HSEsol predicts that cubic MgAl (Pm-3m) has a calculated band gap of 0.00 eV. In experiments on MgAl (phase not stated), the band gap is 0 eV (metallic, no gap).